trigonal Zr2Ni4GaSb (P-3m1) / r²SCAN+rVV10 (remark: doubtful: it includes the strain energy of another functional's geometry) / formation energy from the elements: -0.61 eV atom⁻¹
cubic MnAuCoGe (F-43m) / LDA / formation energy from the elements: 0.25 eV atom⁻¹
cubic Mn3Pt (Pm-3n) / r²SCAN / formation energy from the elements: -0.23 eV atom⁻¹
tetragonal RhPdNi2Si2 (P4mm) / RPA@r²SCAN / formation energy from the elements: -0.61 eV atom⁻¹
monoclinic RbBi2NbSe6 (C2/m) / PBEsol / formation energy from the elements: -0.53 eV atom⁻¹
monoclinic Ta3Cu2Al4 (C2/m) / r²SCAN / formation energy from the elements: -0.18 eV atom⁻¹
hexagonal LuAl2 (P6/mmm) / PET-MAD-S 1.6 (machine-learned potential) / formation energy from the elements: -0.47 eV atom⁻¹
monoclinic Ag2CuSiSTe3 (Cm) / PBEsol / formation energy from the elements: -0.10 eV atom⁻¹
tetragonal V5MnFe4 (P4/mmm) / rVV10 / formation energy from the elements: -0.18 eV atom⁻¹
tetragonal Y3PdZn2 (P4/mmm) / AM05 (remark: doubtful: it includes the strain energy of another functional's geometry) / formation energy from the elements: -0.51 eV atom⁻¹
monoclinic PtNb2Se6 (C2/m) / r²SCAN+D3(BJ) / formation energy from the elements: -0.81 eV atom⁻¹
hexagonal WMoCo6 (P-6m2) / MACE-MPA-0 (machine-learned potential) / formation energy from the elements: -0.06 eV atom⁻¹
ZrRuCoGe (P-43m) / r²SCAN / formation energy from the elements: -0.52 eV atom⁻¹
hexagonal BeAl2P2 (P63/mmc) / r²SCAN+D3(BJ) / formation energy from the elements: -0.09 eV atom⁻¹
orthorhombic Mo2CrSi6 (C222) / r²SCAN / formation energy from the elements: -0.35 eV atom⁻¹
tetragonal UGeTe (I4/mmm) / MACE-MPA-0 (machine-learned potential) / formation energy from the elements: -0.51 eV atom⁻¹
trigonal BeHg5Te6 (P3m1) / PET-OMat-S (machine-learned potential) / formation energy from the elements: -0.14 eV atom⁻¹
orthorhombic Ge5S3Te2 (Immm) / PBEsol / formation energy from the elements: -0.16 eV atom⁻¹
orthorhombic V2MoPb (Ama2) / PBEsol / formation energy from the elements: 0.20 eV atom⁻¹
tetragonal Ni5PdAl2 (I4/mmm) / SCAN+rVV10 (remark: doubtful: it includes the strain energy of another functional's geometry) / formation energy from the elements: -0.49 eV atom⁻¹
orthorhombic AgC4As3 (Ima2) / r²SCAN+D3(BJ) / formation energy from the elements: 0.79 eV atom⁻¹
triclinic Ge8H24N6NiO4 (P-1) / r²SCAN+rVV10 / formation energy from the elements: -0.08 eV atom⁻¹
rhombohedral HgAlSbS (R3m) / PET-OMat-S (machine-learned potential) / formation energy from the elements: -0.26 eV atom⁻¹
In3Al3P5Sb (P3m1) / LDA (remark: doubtful: it includes the strain energy of another functional's geometry) / formation energy from the elements: -0.30 eV atom⁻¹